1. Ba4Cl5F3 in #6: r2SCAN+rVV10 conduction-band effective mass 0.84 mₑ
2. ordered W0.5Mo0.5Se2 in #51, S_Se (next to 2 Mo and 1 W), sublattice concentration 1/16: PBE+D3(BJ) unit-cell parameter a 12.73 Å, unit cell dimension b 3.272 Å, unit-cell edge length c 5.667 Å, mean dopant–neighbour distance over the 3 closest atoms 2.405 Å, relative change in mean atomic volume -0.713 %
3. B2 ScRh(110) surface, t_film = 11.3 Å: hybrid DFT (HSE06) calculated E_gap 0.00 eV [measured: bulk ScRh (CsCl type, Pm-3m): band gap 0 eV (a metal, no gap)]
4. Cs3SnPb2Br9 in P-3m1: vdW-DF-C09 conduction-band effective mass 0.15 mₑ
5. Li4NiPdAs4 in C2/m, (100) surface, 18.9 Å film: PW91 WF 3.36 eV
6. InGaAsSb(010) surface in #25, t_film = 11.0 Å: DFT-PBE avg. NN distance rNN 2.641 Å, film thickness t from the outermost nuclear positions 9.401 Å, minimum atomic pair distance r_min 2.471 Å
7. AuCdSn2 in #164, H_i^{×}, pure-element reservoirs, 36-atom supercell: DFT (LDA) (remark: doubtful: it includes the strain energy of another functional's geometry) formation energy 0.34 eV
8. LiAsF6 in #148, Ru_As, sublattice concentration 1/4: DFT-PBE unit-cell parameter a 5.246 Å, unit-cell edge length c 13.38 Å, mean dopant–neighbour distance over the 6 closest atoms 1.880 Å, relative change in mean atomic volume 2.528 %
9. ordered Hf0.5Ti0.5Se2 in #164, V_Ti^{×}, pure-element reservoirs, 24-atom supercell: PBE+D3(BJ) formation energy 5.80 eV
10. rock-salt SnSb(110) surface in #225, t_film = 4.3 Å: DFT-PBEsol WF 4.75 eV
11. W3MoS2Se6 in #156, As_S (next to 3 Mo), sublattice concentration 1/6: PBE+D3(BJ) unit-cell parameter a 3.256 Å, unit-cell edge length c 25.14 Å, mean dopant–neighbour distance over the 3 closest atoms 2.529 Å, relative change in mean atomic volume 0.125 %
12. W2MoSi6(001) surface in #71, t_film = 9.7 Å: DFT-PBE specific surface energy 2.68 J/m²